Calculated properties

monoclinic ScAs5O14 (space group P2_1) was studied in DFT (r2SCAN), where its shear modulus equals 30 GPa and its E equals 76 GPa.

P(S) in orthorhombic silver thioarsenate (space group Pmn2_1) was studied in the study of a defect (r2SCAN, against HSE06's band edges), where its mid-gap defect formation energy in the most favourable chemical-potential limit equals 2.14 eV.